r2SCAN run on PtPdTeSe3 in Pc, neutral Se-site vacancy (V_Se) (site 1 of 3), 24-atom supercell, elemental reference states (remark: doubtful: it includes the strain energy of another functional's geometry) finished: defect formation energy = 2.10 eV
rMS-RPBEl run on Ge4SSe3 in P21/m, neutral S-on-Se antisite (site 2 of 3), 32-atom cell, from the pure elements (remark: doubtful: it includes the strain energy of another functional's geometry) finished: defect formation energy = -0.06 eV
PBEsol run on In2Ga4N5As in P3, neutral Ga-site vacancy (V_Ga) (4-fold site), 36-atom supercell, elemental reference states finished: defect formation energy = 7.40 eV
r2SCAN run on Si2GeSn in R3m, neutral Ge vacancy (site 1 of 2), 32-atom cell, from the pure elements finished: defect formation energy = 1.86 eV
HSE06 run on Mg2La3Ga9 in C2/m, neutral La-site vacancy (V_La) (next to 14 Ga and 2 Mg), 28-atom supercell, elemental reference states (remark: doubtful: it includes the strain energy of another functional's geometry) finished: defect formation energy = 3.07 eV
HSE06 run on HfGeSi2O8 in Immm, neutral Si-on-Hf antisite, 48-atom cell, from the pure elements (remark: doubtful: it includes the strain energy of another functional's geometry) finished: defect formation energy = 1.88 eV
PBEsol run on ordered W0.6875Mo0.3125 in Pm, neutral W-site vacancy (V_W) (site 1 of 8), W-rich case, periodic cell with 32 atoms (remark: doubtful) finished: defect formation energy = 3.40 eV
LDA run on MgNi2Al in Fm-3m, neutral Ni-on-Al antisite (Ni_Al), 32-atom supercell, elemental reference states (remark: doubtful: it includes the strain energy of another functional's geometry) finished: defect formation energy = 1.73 eV
HSE06 run on PbCd5S2Se4 in Cm, neutral Cd-site vacancy (V_Cd) (site 2 of 5), 36-atom supercell, elemental reference states (remark: doubtful: it includes the strain energy of another functional's geometry) finished: defect formation energy = 2.22 eV
r²SCAN+rVV10 run on KBaCoH6 in F-43m, neutral K-site vacancy (V_K), 36-atom supercell, elemental reference states finished: defect formation energy = 3.59 eV
r2SCAN run on ordered GaP0.75As0.25 in P222_1, neutral Ga-site vacancy (V_Ga) (next to 1 As and 3 P), 32-atom supercell, elemental reference states finished: defect formation energy = 4.31 eV
PBEsol run on AuAlS2 in P4_2/m, neutral S-site vacancy (V_S), 32-atom supercell, elemental reference states finished: defect formation energy = 1.96 eV
PBEsol run on Mg12PtIn3 in P4/mmm, neutral In interstitial, 32-atom cell, from the pure elements finished: defect formation energy = 1.16 eV
PBEsol run on YAgAl in P31m, neutral Y-site vacancy (V_Y), 54-atom supercell, elemental reference states finished: defect formation energy = 2.96 eV
r²SCAN+SOC run on Y4SiSe3 in I4/mmm, neutral Si-site vacancy (V_Si), 32-atom supercell, elemental reference states finished: defect formation energy = 2.87 eV
r2SCAN run on Ti6AuAs2 in P31m, neutral Ti vacancy (6-fold site), 27-atom cell, from the pure elements finished: defect formation energy = 1.58 eV